gas-phase ligand exchange between ScHBr₂ and AlH₃ to form ScH₂Br and AlH₂Br was studied in collision-limit rate theory on r²SCAN-D4//ωB97X-D3(BJ) (remark: not checked against measurements; no saddle was found, and the real rate may be far lower; the pair may be trapped as a complex), where its log10 of an upper bound on the rate constant in cm³ molecule⁻¹ s⁻¹ (100 °C, high-pressure limit) equals -18.7, its log10 of an upper bound on the rate constant in cm³ molecule⁻¹ s⁻¹ (200 °C, high-pressure limit) equals -16.5, its log10 of an upper bound on the rate constant in cm³ molecule⁻¹ s⁻¹ (300 °C, high-pressure limit) equals -15.0 and its log10 of an upper bound on the rate constant in cm³ molecule⁻¹ s⁻¹ (400 °C, high-pressure limit) equals -14.0.
Within HSE06 on r²SCAN geometries, a Ga atom (bonded to 4 O; 3.43 Å from the defect) at interstitial H (charge -1; as a hydroxyl; nearest metals Zn at 2.2 Å, Zn at 2.3 Å, Zn at 2.4 Å, Zn at 2.5 Å and Zn at 2.8 Å) in a-GaZnO (Ga:Zn = 1:1) (remark: such values missed their lab check; a learned potential made the glass; metals trap two of the electrons; includes a lasting rearrangement of the glass) is found to have a quadrupole coupling C_Q of ⁷¹Ga of 20.6 MHz.
gaseous Pt(OH)(Me-amd) (name: (N,N'-dimethylacetamidinato)(hydroxo)platinum) was studied in G0W0@ωB97X-D3(BJ)//ωB97X-D3(BJ) (remark: not checked against measurements), where its binding energy of occupied level 1 (counted from the highest, with levels of like energy grouped) equals 7.8 eV, its binding energy of occupied level 2 (counted from the highest, with levels of like energy grouped) equals 8.1 eV, its binding energy of occupied level 3 (counted from the highest, with levels of like energy grouped) equals 8.4 eV, its binding energy of occupied level 4 (counted from the highest, with levels of like energy grouped) equals 8.8 eV, its binding energy of occupied level 5 (counted from the highest, with levels of like energy grouped) equals 9.7 eV and its binding energy of occupied level 6 (counted from the highest, with levels of like energy grouped) equals 10.4 eV.
The reaction Si-H + H2 → Si-H + H2 of one molecule with one Si-H bond in amorphous hydrogenated silicon-rich nitride (SiN:H) with 13 atomic percent hydrogen (simulation cell Si₅₂N₅₆H₁₆) (a single 1.48 Å bond taken as typical, Si under attack has 1 Si–H and 3 Si–N bonds, leaving H is bonded to 1 Si) was studied in r²SCAN+rVV10 (remark: not checked against measurements; the glass is a bond-switching model), where its energy of the molecule beside the bond before it reacts (relative to the free gas and the empty glass) equals -0.10 eV.
Within r²SCAN+rVV10//rev-vdW-DF2, CH₃OH(ads) → CH₃(ads) + OH(ads) on Cl-covered Ir(111), initial Cl coverage 7.8 atoms nm⁻² (A = 1.03 nm²) (remark: not checked against measurements; the layer rearranges into a higher form than its reference, and a lower one may exist; the search may have missed a lower arrangement of the layer) is found to have a reaction energy (each species adsorbed separately) of 0.70 eV.
Within PBEsol, the clean GaN(101̄0) surface with an adsorbed Ru_4 cluster (lowest-energy structure found, unreacted with the surface) (remark: the same calculation in r2SCAN+rVV10 missed its lab check; the intact adatom is only metastable; a larger cell may hold a lower, longer shape) is found to have a binding energy per atom against isolated adatoms (positive if bound) of 1.65 eV and an energy to detach one atom as an isolated adatom of 3.06 eV.
A free-standing 2.4 nm thick (111) film of Al2Sc (Fd-3m) (21 atomic layers, both faces Al-terminated and cut 1.64 Å above the next Sc layer, 300 K, current along [10-1]) was studied in PBEsol on rescaled r²SCAN geometries (remark: not checked against measurements), where its ballistic conductance per width (Fermi level shifted by -0.2 eV) equals 15.2 G₀/nm, its ballistic conductance per width (Fermi level shifted by -0.1 eV) equals 15.0 G₀/nm, its ballistic conductance per width (Fermi level shifted by +0.1 eV) equals 10.8 G₀/nm and its ballistic conductance per width (Fermi level shifted by +0.2 eV) equals 10.6 G₀/nm.
N(CH₃)₃* → CH₃N(CH₂)CH₃* + H* on η2-CuAl(001) (Al/Cu-terminated, axis convention b < c < a) was studied in harmonic transition-state theory on optB88-vdW//rev-vdW-DF2 (remark: the same calculation in rev-vdW-DF2 missed its lab check on barriers), where its log10 of the forward rate constant in s⁻¹ (200 °C) equals -2.1, its log10 of the forward rate constant in s⁻¹ (300 °C) equals 0.5, its log10 of the forward rate constant in s⁻¹ (400 °C) equals 2.3, its log10 of the backward rate constant in s⁻¹ (300 °C, per site at unit coverages) equals -1.6 and its log10 of the reaction probability per collision from the gas (300 °C) equals -5.7.
the H adatom on O-precovered, Si-terminated NbSi₂(101̄2) (11.7 O/nm²) (A = 1.53 nm²) was studied in RPBE//rev-vdW-DF2 (remark: the same calculation in rev-vdW-DF2 missed its lab check on clean surfaces; the surface itself rearranges; the layer has a lower arrangement that the search missed; may include a further rebuilding of the surface), where its formation energy (against H2(g)) equals -0.04 eV and its change in adsorption energy from the clean surface (positive if weaker) equals 0.28 eV.
Within HSE06 ΔSCF on r²SCAN geometries, an O atom (of a hydroxyl; neighbours Ga at 1.89 Å (which has 5 O), Ga at 1.89 Å (4 O); H at 1.001 Å; 1.0 Å from the defect) at interstitial H (charge -1; as a hydroxyl; nearest metals Ga at 2.4 Å, Ga at 2.5 Å, Ga at 2.5 Å, Ga at 2.6 Å and Zn at 2.6 Å) in a-GaZnO (Ga:Zn = 5:1) (remark: a learned potential made the glass; metals trap two of the electrons; includes a lasting rearrangement of the glass; without the cell's charged background, about 0.2 eV higher per unit of positive charge) is found to have a core-level O 1s binding-energy shift (relative to its element's mean in the defect-free film) of 1.26 eV.
Within rev-vdW-DF2//r²SCAN+rVV10, the etch reaction BaF2(s) + H2(g) → BaHF(g) + HF(g) of BaF₂ in its bulk form (Fm-3m) (remark: only r2SCAN+rVV10 has a lab check's verdict) is found to have an overall reaction energy per atom removed of 6.04 eV.
Within r²SCAN+rVV10, Co substituting for Al at the coincidence interface of Al-terminated θ-CuAl2(001) with two sheets of graphene (one solute atom in 1.08 nm², cells matched 3:20 at the surfaces, in-plane twist 15°, graphene strains 3.5% and -0.4%) (remark: not checked against measurements; an idealized interface, with no sites tried inside the graphene) is found to have a free-surface segregation energy from a substitutional site in bulk CuAl2 (negative if bound) (solute on the CuAl2 fracture surface) of -0.22 eV.